| formula | case | theory | remark | result |
|---|---|---|---|---|
| amorphous SiO₂ with 4.1 OH/nm² | reaction O-H* + Ru(EtCp)2 → O-Ru(EtCp)* + EtCpH (Ru(EtCp)2 = bis(ethylcyclopentadienyl)ruthenium) at a full inhibitor layer of trimethoxy(phenyl)silane (bound by SiPh(OMe)3 + H* → SiC8H11O2* + CH4O; 2.1 per nm²), less one molecule per cell,, 1.45 nm² supercell, gas pressure 10 Pa | transition-state theory on ωB97M-V//r2SCAN+rVV10 | not checked against measurements; one patch of a glass that a learned potential made; the product can fall back, so it assumes a further step that takes 1 s; the reference layer relaxed to a lower form; the slab has a lower form; with estimated vibrations | log10 of the net rate per site in s⁻¹, ignoring competing reactions (250 °C) -15.3; log10 of the net rate per site in s⁻¹, ignoring competing reactions (350 °C) -12.2 |
| hydroxylated monoclinic HfO2(-111), with 2.3 terminal OH and 2.3 bridging OH per nm² | reaction [C6H6N]* + MoCl5 → Cl* + [C6H6N]MoCl4 at a full inhibitor layer of aniline (bound by aniline + OH* → C6H6N* + H2O; 4.6 per nm²), 1.31 nm² cell, gas at 10 Pa | transition-state theory on HSE06-D3(BJ)//r2SCAN+rVV10 | not checked against measurements; with estimated vibrations | log10 of the rate constant of desorption of the gaseous product in s⁻¹ (400 °C) 12.8 |
| clean (110) surface of tungsten | tetrakis(dimethylamido)hafnium adsorbed on a full inhibitor layer of pentanenitrile (bound by BuCN → C5H8N* + ½ H2; 2.7 per nm²), less one molecule per cell,, cell footprint 1.48 nm² | transition-state theory on optB88-vdW//r2SCAN+rVV10 | not checked against measurements; its electronic state is in doubt; with estimated vibrations | Arrhenius activation energy of molecular desorption (250 °C) 1.08 eV; log10 of the rate constant of molecular desorption in s⁻¹ (150 °C) 6.2; log10 of the rate constant of molecular desorption in s⁻¹ (250 °C) 8.7; log10 of the rate constant of molecular desorption in s⁻¹ (350 °C) 10.3 |
| clean TiN(100) surface | reaction C4H3S* + H2 → thiophene + H* at a full inhibitor layer of thiophene (bound by thiophene → C4H3S* + ½ H2; 3.9 per nm²), 1.78 nm² supercell, gas pressure 10 Pa | transition-state theory on optB88-vdW//r2SCAN+rVV10 | r2SCAN+rVV10 missed its lab check on layers' densities and losses; other bonds change too | log10 of the net rate per site in s⁻¹, ignoring competing reactions (150 °C) -4.1; log10 of the net rate per site in s⁻¹, ignoring competing reactions (250 °C) -2.8; log10 of the net rate per site in s⁻¹, ignoring competing reactions (350 °C) -2.0; log10 of the net rate per site in s⁻¹, ignoring competing reactions (450 °C) -1.4 |